[PET-OMat-S (machine-learned potential)] MgSc2GeO6 (R-3): volume = 11.0 Å³ per atom
[PET-MAD-S 1.6 (machine-learned potential)] Cd5Se2Te3 (R3m): lowest optical phonon at the zone centre (negative if imaginary) = 17.78 cm⁻¹
[SOGGA] BaIrAsO6 (P312): shear modulus (Hill average) = 42.11 GPa, Young's modulus (Hill average) = 111.7 GPa, elastic constant C11 = 220.9 GPa, elastic constant C12 = 118.4 GPa, elastic constant C13 = 59.11 GPa, elastic constant C33 = 123.3 GPa
[TM] Zr6Cr3Ir2Au (Cmmm) (remark: doubtful: it includes the strain energy of another functional's geometry): formation energy = -0.28 eV per atom
[r2SCAN] In2S (R-3m) (remark: without LO-TO splitting): highest zone-center phonon frequency = 190 cm⁻¹
[HSE06] MgZnTe2 (P-4m2), -2.25% biaxial strain in the (001) plane: theoretical smallest direct gap = 2.641 eV
[r2SCAN+D3(BJ)] Zr2SnPtSe4Te4 (Cm): density = 6.588 g/cm³, mean distance to the nearest neighbour = 2.648 Å, lattice constant a = 12.82 Å, lattice constant b = 7.728 Å, lattice constant c = 9.126 Å, β of the conventional cell = 132.5 °
[HSE06] W6IrAl (Pm-3): bulk modulus = 310 GPa
[HISS] NiAs-type NbS (remark: without LO-TO splitting): highest zone-center phonon frequency = 399 cm⁻¹
[r2SCAN] KICl2 (P63/mmc): mean electronic relative permittivity = 2.590, long-wavelength refractive index (mean over directions) = 1.609, birefringence (extraordinary less ordinary index) = 0.472
[MACE-MPA-0 (machine-learned potential)] TaCo5 (Cmmm): lowest optical phonon at the zone centre (negative if imaginary) = 117.2 cm⁻¹
[MACE-MPA-0 (machine-learned potential)] Cr2MoFe6Si3 (Immm): formation energy = -0.24 eV per atom
[r2SCAN] Th2N2Se (P-3m1), +1% uniaxial strain parallel to [1-100]: lattice constant a = 4.067 Å, lattice constant c = 7.178 Å, density = 9.290 g/cm³, mean distance to the nearest neighbour = 2.522 Å, shortest distance from Th to its first shell of neighbours = 2.363 Å, longest distance from Th to its first shell of neighbours = 2.413 Å [experiment: unstrained Th2N2Se (Ce2O2S type, P-3m1): a = 4.029, c = 7.156 Å (X-ray diffraction), density = 9.43 g/cm³ (X-ray density, X-ray diffraction)]
[HSE06] WRhPt (Imm2): lowest optical phonon at the zone centre (negative if imaginary) = 118.3 cm⁻¹
[r2SCAN] Ni4BP (P4/mmm): lattice constant a = 3.500 Å, lattice constant c = 5.143 Å, density = 7.288 g/cm³, mean distance to the nearest neighbour = 2.140 Å
[PBEsol+DMFT] MgLaRu2Ge2 (P4mm): largest lasting moment of a d shell in the paramagnet = 0.059 μB, largest instantaneous moment of a d shell = 1.432 μB, mass enhancement of the quasiparticles = 1.067
[r2SCAN+rVV10+SOC] CdGe2I6 (C2/m): formation energy = -0.70 eV per atom
[HSE06] ordered Sn0.375Ge0.625 (P-4m2), -0.75% (110) biaxial strain: energy relative to the unstrained cell = 1.007 meV/atom, mean in-plane stress, positive in tension = -0.804 GPa
[vdW-DF2] Ti3W5 (Im-3m): density of states within about 0.2 eV of the Fermi level = 1.428 states/eV per atom
[MS-PBEl] ordered Mg0.2Zn0.8Te (I-4m2): hole mass (harmonic mean over directions) = 0.254 m_e
[PBEsol] bcc V, input structure in space group R-3m: bulk modulus = 198 GPa [experiment: bulk modulus = 156 GPa (polycrystal, 298 K)]
[SCAN] WVSiGe3 (Amm2): formation energy = -0.12 eV per atom
[PBEsol+D3(BJ)] Cs2SiAsP (Ima2): mean electron effective mass = 0.55 electron masses
[SevenNet-l3i5 (machine-learned potential)] CaMgBiH (P4/nmm): shear modulus (Hill average) = 8.89 GPa, Young's modulus (Hill average) = 24.42 GPa, elastic constant C11 = 59.66 GPa, elastic constant C12 = 24.51 GPa, elastic constant C13 = 24.64 GPa, elastic constant C33 = 34.86 GPa
[PBEsol] Y2CS (R3m), -2.25% (11-20) biaxial strain (remark: doubtful: the gap is so narrow that the bands may be crossed or inverted): theoretical smallest direct gap = 0.166 eV
[PET-MAD-S 1.6+D3(BJ) (machine-learned potential)] AuCuGa2Se4 (I-42m): highest zone-centre vibration of the computed cell = 252.4 cm⁻¹
[PBEsol] Ti2Pt2Ni2InAl (P-4m2), at 3 gigapascals: volume = 14.2 Å³ per atom
[HSE12s] AuZn2 (C2/m): theoretical band gap = 0.00 eV
[HSE06] PbGe4C (P3m1): formation energy = 0.54 eV per atom
[HSE06] AlNbO4 (I4_1md), fixed GaNbO4 cell: theoretical smallest direct gap = 3.590 eV
[HSE06] AgCd2AlTe4 (I-42m), +3% biaxial strain parallel to (001), zero out-of-plane strain (remark: without LO-TO splitting): highest zone-center phonon frequency = 284 cm⁻¹
[HSE06] ordered W0.75Mo0.25N (P-6m2): formation energy = -0.09 eV per atom